DFT results

At the r²SCAN level, Al6Ge (space group R-3) shows a V/N of 16 A^3/atom. At the r²SCAN+U level, Cu4Cd4MnFe3Sn4O20 (space group Pmm2, No. 25) shows a formation energy from the elements of -1.5 eV atom⁻¹. According to r²SCAN, HfFe3As4 (space group Pm, No. 6) has a shear modulus G of 56 GPa and a Young's modulus (Y) of 135 GPa. At the r²SCAN+rVV10 level, YTaF8 (space group Pm-3m) shows a formation energy from the elements of -3.8 eV atom⁻¹. At the r²SCAN+U+rVV10 level, Mn2PtO6 (space group P-31m, No. 162) shows a maximum magnetic moment on an individual atom of 2.71 Bohr magnetons, a μ_0M_s of 0.00 T and an energy by which FM order is favored over the best competing order of -15 meV per magnetic atom. At the r²SCAN level, Sr4Mo4O11 (space group Pba2, No. 32) (remark: the magnetic order is undecided) shows a maximum magnetic moment on an individual atom of 0.65 Bohr magnetons and a μ_0M_s of 0.04 T. At the r²SCAN level, Co3Pt4Sb (space group I4/mmm) shows a maximum magnetic moment on an individual atom of 2.26 Bohr magnetons, a μ_0M_s of 0.00 T, a magnitude of the spin polarisation P at the Fermi energy of 0.00 % and an energy by which FM order is favored over the best competing order of -25 meV per magnetic atom. According to r²SCAN, HfVFeC (space group P4mm) has a formation energy from the elements of -0.5 eV atom⁻¹. According to PBEsol+DMFT at 600 K, NaSrNbVO6 (space group P21, No. 4) has a magnetic-ion PDOS normalized to the total DOS at the poorer DMFT gap edge (0 when the gap is absent or determined by a wide band) of 75 %. At the r²SCAN level, CaIrAs (space group P213, No. 198) shows a phonon-limited resistivity at 300 K along the most conductive direction (r2SCAN) of 43.48 micro-ohm cm, a maximum-to-minimum directional resistivity ratio from the r²SCAN functional of 1.00, a ρ_ph(77 K) from Ziman's formula with r2SCAN of 8.19 micro-ohm cm, a phonon-limited temperature coefficient of resistivity α (r2SCAN, 300 K) of 0.354 % per K, a Drude momentum relaxation time at T = 300 K calculated with r²SCAN of 15.8 fs and a ħω_p (r²SCAN) of 2.67 eV. At the r²SCAN level, ScGaO (space group Pc, No. 7) shows a theoretical density of 5.06 g/cc, a decomposition energy ΔE_d (compound minus competing phases) of 79 meV/atom, a cohesion energy of 5.53 eV atom⁻¹ and a DOS(E_F) of 0.14 per eV per atom. At the r²SCAN level, Sc4B3Bi (space group Cmme) shows a formation energy from the elements of -0.7 eV atom⁻¹.